bilayer of WSiGeN4 (N-Si-N-W-N-Ge-N from the bottom) on WSiGeN4 (N-Ge-N-W-N-Si-N from the bottom) sliding from AbBcBbA BcCaCcB to AbBcBbA CaAbAaC stacking, registry given bottom first, anions in caps by r2SCAN+rVV10 (remark: not checked against measurements) => activation energy per unit area for layer sliding 1.932 meV/Å^2, maximum interfacial shear stress between the sliding layers 574 MPa, C<sub>11</sub> (2D, monolayer) 547.1 N/m, C<sub>12</sub> (2D, monolayer) 160.5 N/m